Calculated properties

Task: estimate the RPBE//rev-vdW-DF2 result for TiN adsorbed on N/Ti-terminated TiN(100) (remark: the same calculation in rev-vdW-DF2 missed its lab check).
Answer: formation energy relative to Ti(s), NH3(g) and H2(g) 1.47 eV

Q: What does r²SCAN+rVV10 give for Ga impurity replacing Zr at the 180° DW on (010) in the polar o-phase (Pca2_1) of ZrO2 (opposite tetragonal-mode signs in the two domains, no polar-layer offset (locally Pbca), q = -1, defect at nonpolar parent coordinates (0, 0, 0), 54 Å² of DW per defect)?
A: The shortest Ga bond length at the most stable site at the domain wall is 1.94 angstrom, the Bader charge of Ga at its most stable site at the domain wall is 2.01 e, the smallest Ga bond length, lower-energy domain is 1.94 angstrom and the Bader partial charge of the gallium atom in its preferred domain is 2.01 e.